Computed values

Calculations on the (100) surface of MgLa2SiO6 in I4/m (5.4 Å film) with optPBE-vdW yield a computed energy band gap of 3.4 eV.
Calculations on the RbKPt2O4(010) surface in Amm2 (7.1 Å film) with PBEsol yield a computed energy band gap of 0.0 eV.
Calculations on ReCr2O6 in P42/mnm with HSE06 yield a computed energy band gap of 1.4 eV.
With HSEsol, we obtain for ZrSe2Br2 in P-1 a computed energy band gap of 2.0 eV.